## Nb-W-Mo compound Nb2W2Mo (space group Fmm2, #42), (010) surface plane, thickness t = 9.0 Å
r2SCAN+rVV10 results
E_vac − EF: 4.7 eV